formula & space group & method & bulk modulus [GPa] \\
\hline
TaTiWSi$_6$ & Fmm2 & PBEsol & 190 \\
BAlPSb & R3m & LDA & 93 \\
KNaCd2BiAs & Imm2 & PBEsol & 23 \\
Mg4RhCu & I422 & HSE06 & 63 \\
PdPt5Ag2 & P2/m & EAM (force field) & 205 \\
Zr$_3$Rh$_2$PdAl$_3$ & P-62m & PBEsol & 156 \\
Hf$_2$Sn & I4/mcm & MACE-MPA-0 (machine-learned potential) & 116 \\
Ba$_3$Sr$_3$S$_2$Se$_4$ & Cm & PBEsol & 44 \\